## Co5Al4Ge [P4/mmm]
PBEsol results
incompressibility: 193 GPa

## Y3InO6 [R-3]
r²SCAN+rVV10 results
incompressibility: 156 GPa